* hexagonal Cs$_3$Rh$_2$H$_9$ (P6$_3$/mmc): r2SCAN Cs 5p orbital occupancy per atom 6.0, centroid of the occupied Cs 5p PDOS (E$_{VBM}$ = 0) -8.05 eV, Rh 4d orbital occupancy per atom 8.3, centroid of the occupied Rh 4d PDOS (E$_{VBM}$ = 0) -1.61 eV, H 1s orbital occupancy per atom 1.2, centroid of the occupied H 1s PDOS (E$_{VBM}$ = 0) -2.76 eV
* FeCo2 (I4/mmm): r2SCAN bandwidth of hyperbolic dispersion 0.00 eV, average imaginary part of the interband relative permittivity (800–2500 nm) 23
* CaPbCr2O8 (P-3m1): r2SCAN d$_{NN}$(Cr–O) 1.60 Å, d$_{NN}$(Ca–O) 2.33 Å, d$_{NN}$(Pb–O) 2.60 Å
* K3ErSc2Te6 (C2/m): HSE06 (remark: 4f levels left out) computed direct band gap 2.42 eV, computed E$_g$^SOC 1.38 eV, computed SOC-corrected minimum direct gap 2.13 eV
* hexagonal LaCo$_6$Si$_6$ (P6/mmm): r2SCAN ⟨V$_{Bader}$⟩(La) 16.9 Å3, ⟨V$_{Bader}$⟩(Co) 11.5 Å3, ⟨V$_{Bader}$⟩(Si) 12.9 Å3
* tetragonal Y$_3$RuCu$_2$ (P4/mmm): r2SCAN L* 77, CIELAB a* -3, CIELAB yellow-blue coordinate b* 8, C* value in CIELAB color space 8
* monoclinic Rb$_2$Y$_2$SnS$_6$ (C2/m): r2SCAN+rVV10 V/N 28 Å³/atom
* monoclinic Zr$_3$Zn$_2$ (C2/m): r2SCAN (ρλ)_max (worst transport axis) 35.9 ×10⁻¹⁶ Ω m²
* rhombohedral Cu$_2$MgRh$_4$S$_8$ (R-3m): r2SCAN bulk-to-shear modulus ratio 2.22, compressional wave velocity 5.79 km s⁻¹, transverse wave speed c$_T$ 3.07 km s⁻¹, mean sound velocity v$_m$ 3.43 km s⁻¹, Debye temperature 401 K, κ$_L$,min 1.0 W/(m K)
* NaCaNbO4 (Cmcm): r2SCAN mean atoms-in-molecules (AIM) charge on Na 0.88 e, mean atoms-in-molecules (AIM) charge on Ca 1.63 e, mean atoms-in-molecules (AIM) charge on Nb 2.65 e, mean atoms-in-molecules (AIM) charge on O -1.29 e
* cubic Fr$_2$KInBr$_6$ (Fm-3m): r2SCAN+rVV10 E$_{form}$ -1.6 eV atom⁻¹
* TiPdPt2 (P4/mmm): r2SCAN (remark: metallic, and in good metals electrons carry most of the heat) bulk-to-shear modulus ratio 2.08, compressional wave velocity 5.09 km s⁻¹, transverse wave speed c$_T$ 2.75 km s⁻¹, mean sound velocity v$_m$ 3.07 km s⁻¹, Debye temperature 371 K, κ$_L$,min 0.97 W/(m K)
* trigonal Bi$_4$InSe$_7$ (P-3m1): r2SCAN+rVV10 B$_0$ 33 GPa
* monoclinic BaCaSiS$_4$ (P2$_1$/m): r2SCAN+rVV10 electric field gradient V$_{zz}$ at Ba -5.13 ×10²¹ V/m², electric field gradient asymmetry η at the barium nucleus 0.97, magnitude of the Ba quadrupole coupling constant 29.3 MHz, highest-frequency Ba NQR line 16.8 MHz, electric field gradient V$_{zz}$ at Ca 1.83 ×10²¹ V/m², electric field gradient asymmetry η at the calcium nucleus 0.70
* Zr3CoN (Cmcm): r2SCAN ⟨V$_{Bader}$⟩(Zr) 15.3 Å3, ⟨V$_{Bader}$⟩(Co) 22.5 Å3, ⟨V$_{Bader}$⟩(N) 12.6 Å3
* rhombohedral Cs$_2$Cu$_3$AcF$_{12}$ (R-3m): r2SCAN density of states at the Fermi energy 0.037 per eV per atom